{"formula": "gas-phase reaction of Sc(N(CH3)2)3 with CH3 to form Sc(CH3NCH2)(N(CH3)2)2 and CH4", "xc": "ωB97X-D3(BJ)", "entropy change from separated reactants to the transition state on the doublet potential energy surface at 298 K and 1 bar [J/(mol K)]": -132.9, "zero-point vibrational energy contribution to the enthalpy of activation from separated reactants along the doublet path [kJ mol⁻¹]": 0.2}
{"formula": "gas-phase protolysis SiH(N(CH3)2)3 + CH3SH → SiH(N(CH3)2)2(SCH3) + HN(CH3)2", "xc": "ωB97X-D3(BJ)", "molar activation entropy from infinitely separated reactants along the singlet reaction path at 1 bar and 298 K [J/(mol K)]": -189.5, "ZPE contribution to ΔH‡ relative to the separated reactants on the singlet surface [kJ mol⁻¹]": 13.2}
{"formula": "gas-phase reaction TiI4 + HBr → TiBrI3 + HI", "xc": "ωB97X-D3(BJ)", "molar activation entropy from infinitely separated reactants along the singlet reaction path at 1 bar and 298 K [J/(mol K)]": -119.9, "ZPE contribution to ΔH‡ relative to the separated reactants on the singlet surface [kJ mol⁻¹]": -5.2}
{"formula": "the gas-phase protolysis Ta(NH2)2F3 + NH3 → Ta(NH2)3F2 + HF", "xc": "ωB97X-D3(BJ)", "molar activation entropy from infinitely separated reactants along the singlet reaction path at 1 bar and 298 K [J/(mol K)]": -155.5, "ZPE contribution to ΔH‡ relative to the separated reactants on the singlet surface [kJ mol⁻¹]": 4.9}
{"formula": "Nb(CH3)3Cl2 + SiH3N(CH3)2 → Nb(N(CH3)2)(CH3)3Cl + SiH3Cl (ligand exchange, gas phase)", "xc": "ωB97X-D3(BJ)", "molar activation entropy from infinitely separated reactants along the singlet reaction path at 1 bar and 298 K [J/(mol K)]": -218.0, "ZPE contribution to ΔH‡ relative to the separated reactants on the singlet surface [kJ mol⁻¹]": 12.9}
{"formula": "the gas-phase ligand exchange Ir(acac)(CO)2 + GeH4 → IrH(CO)2 + GeH3OC(CH3)(CHC(CH3)(O))", "case": "acac: acetylacetonate", "xc": "ωB97X-D3(BJ)", "molar activation entropy from infinitely separated reactants along the singlet reaction path at 1 bar and 298 K [J/(mol K)]": -143.8, "ZPE contribution to ΔH‡ relative to the separated reactants on the singlet surface [kJ mol⁻¹]": 4.9}
{"formula": "gas-phase ligand exchange Co(acac)2 + SiH(CH3)3 → CoH(acac) + Si(CH3)3(OC(CH3)(CHC(CH3)(O)))", "case": "acac: acetylacetonate", "xc": "ωB97X-D3(BJ)", "ΔS‡ at 298 K and 1 bar, quartet path, relative to separated reactants [J/(mol K)]": -177.5, "ZPE(TS) − ZPE(reactants), quartet path, reactants at infinite separation [kJ mol⁻¹]": 3.0}
{"formula": "gas-phase oxidative-addition pathway from MoBr4 + CH4 to MoH(CH3)Br4", "xc": "ωB97X-D3(BJ)", "molar activation entropy from infinitely separated reactants along the singlet reaction path at 1 bar and 298 K [J/(mol K)]": -142.8, "ZPE contribution to ΔH‡ relative to the separated reactants on the singlet surface [kJ mol⁻¹]": 0.7}
{"formula": "gas-phase protolysis WH2Cp2 + CH3C(O)OH → WH2(CH3C(O)O)Cp + CpH", "xc": "ωB97X-D3(BJ)", "molar activation entropy from infinitely separated reactants along the singlet reaction path at 1 bar and 298 K [J/(mol K)]": -170.2, "ZPE contribution to ΔH‡ relative to the separated reactants on the singlet surface [kJ mol⁻¹]": 0.9}
{"formula": "the gas-phase abstraction Hf(CH3O)4 + F → Hf(CH3O)3(HCHO) + HF", "xc": "ωB97X-D3(BJ)", "entropy change from separated reactants to the transition state on the doublet potential energy surface at 298 K and 1 bar [J/(mol K)]": -130.8, "zero-point vibrational energy contribution to the enthalpy of activation from separated reactants along the doublet path [kJ mol⁻¹]": -8.6}
{"formula": "gas-phase reaction MoHCl3 + H2 → MoH2Cl2 + HCl", "xc": "ωB97X-D3(BJ)", "entropy of activation at 298 K and 1 bar relative to the separated reactants on the triplet path [J/(mol K)]": -108.5, "change in zero-point energy on going from the free reactants to the triplet transition state [kJ mol⁻¹]": 7.8}
{"formula": "gas-phase reaction SnCl2 + HBr → SnBrCl + HCl", "xc": "ωB97X-D3(BJ)", "molar activation entropy from infinitely separated reactants along the singlet reaction path at 1 bar and 298 K [J/(mol K)]": -139.2, "ZPE contribution to ΔH‡ relative to the separated reactants on the singlet surface [kJ mol⁻¹]": -2.3}